First-principles data

r²SCAN predicts that S replacing O neighboring the O vacancy in monoclinic gallium sesquioxide (charge 0, on the O site with 3 Ga at 1.84 to 1.94 Å, atom: Ga with 2 O at 1.90 to 1.91 Å, 1 S at 2.23 Å and 1 Ga at 2.53 Å, 1.4 Å from the defect) has a ground-state q_Bader(Ga) of 1.13 e and a Δq_Bader(Ga) relative to the pristine bulk of -0.78 e.